| Crystal | Space group | System | Method | Result |
|---|---|---|---|---|
| monoclinic Sr7LaPt2 | C2/m, monoclinic | - | r2SCAN | volume 46.0 Å³ per atom |
| monoclinic W2RhPt3 | C2, monoclinic | - | r2SCAN | density 19.55 g/cm³; energy above competing phases -12 meV/atom; cohesive energy 6.74 eV/atom; states at Fermi level 0.49 per eV per atom |
| monoclinic Be2ClF7 | Cc, monoclinic | - | BSE on r2SCAN | linear dichroism of the Cl K edge 2.10 Mb; depth of the Cl K edge's first peak under the conduction band by the Bethe-Salpeter equation 7.0 eV |
| orthorhombic Hf2Ta2O9 | Amm2, orthorhombic | temperature: 300, grain: 20 | HSE06 | lattice thermal conductivity in its best direction at 300 K by the Boltzmann equation in HSE06 15.37 W/(m K); mean lattice thermal conductivity with one isotope of each element at 300 K by the Boltzmann equation in HSE06 10.75 W/(m K); share of the heat-carrying phonons' scattering that is by four-phonon collisions at 300 K by the Boltzmann equation in HSE06 10.0 %; free path beyond which half of the heat is carried at 300 K by the Boltzmann equation in HSE06 23.9 nm; lattice thermal conductivity along a at 300 K by the Boltzmann equation in HSE06 12.08 W/(m K); lattice thermal conductivity along b at 300 K by the Boltzmann equation in HSE06 4.75 W/(m K) |